Computed values

Ba5Bi2P (P-1), Pb substituting for Bi, 1 in 8 by r2SCAN -> unit-cell parameter a 8.213 Å, b lattice parameter 9.169 Å, lattice constant c 10.40 Å, ⟨dNN⟩ (dopant site, 8-fold coordination) 3.710 Å, volumetric strain based on volume per atom 0.157 %
AgCd (Pm-3m), Li substituting for Ag, 12.5% Li by r2SCAN -> unit-cell parameter a 3.343 Å, ⟨dNN⟩ (dopant site, 8-fold coordination) 2.876 Å, volumetric strain based on volume per atom -0.797 %
tetragonal AgHg2AlTe4 (I-42m) by HSE06 -> unit-cell parameter a 6.472 Å, lattice constant c 12.62 Å, mass density 6.576 g/cc, mean NN distance 2.708 Å, mean interatomic distance between mercury and its 4 nearest neighbouring atoms 2.839 Å
rhombohedral Ca3Mg7Zn2 (R-3m), point defect Ag_Zn, substituted fraction x = 1/8 by r2SCAN -> unit-cell parameter a 6.115 Å, lattice constant c 28.27 Å, ⟨dNN⟩ (dopant site, 6-fold coordination) 2.810 Å, volumetric strain based on volume per atom 0.181 %